PBE run on AgIn2 [#160] finished: lattice constant a = 3.454 Å, unit-cell parameter c = 20.80 Å, ρ = 7.822 g/cc, average distance from each atom to its closest neighbor = 2.962 Å, shortest In–neighbor distance in the first coordination shell = 2.959 Å, longest In bond length in the first coordination shell = 3.454 Å
LAK run on RuNbO4 [P21/c] finished: theoretical bandgap = 0.0 eV
r²SCAN run on B3P2As [#119], +0.5% [100] uniaxial strain finished: lowest ω_opt(Γ) (< 0 if imaginary) = 220.6 cm-1
PBEsol run on CsRbYTlCl6 [#216] finished: volume per atom = 35 Å3/atom
LDA run on HfZr3C2N2 [#8], (001) plane strained biaxially by -4.5% finished: volume per atom = 11 Å3/atom
PBE run on SnSi2Ge3 [#119], (001) plane strained biaxially by +1.5% finished: strain energy Es = 3.950 meV atom⁻¹, avg. in-plane stress (+ = tension) = 1.682 GPa
PBEsol run on MnZnS2 [#8], (001) plane strained biaxially by +0.75% finished: lattice constant a = 6.530 Å, unit-cell parameter b = 3.841 Å, unit-cell parameter c = 6.290 Å, ρ = 3.883 g/cc, average distance from each atom to its closest neighbor = 2.316 Å, shortest Mn–neighbor distance in the first coordination shell = 2.306 Å
PET-OMat-S (machine-learned potential) run on zinc-blende HgSe [#216], (001) plane strained biaxially by +1.2% finished: lowest ω_opt(Γ) (< 0 if imaginary) = 109.8 cm-1
PBE+D3(BJ) run on ordered WS1.25Se0.75 [#8], +1% uniaxial deformation along [001], cell otherwise fixed finished: average distance from each atom to its closest neighbor = 2.442 Å, shortest W–neighbor distance in the first coordination shell = 2.405 Å, longest W bond length in the first coordination shell = 2.537 Å
WC run on Ti2MoWSi8 [#21] (remark: doubtful: it includes the strain energy of another functional's geometry) finished: formation energy from the elements = -0.5 eV atom⁻¹
GW (G0W0@PBE) run on ordered Sc0.75In0.25N [#123] finished: theoretical bandgap = 1.2 eV
PET-OMat-S (machine-learned potential) run on NbCrN2 [#25] finished: volume per atom = 10 Å3/atom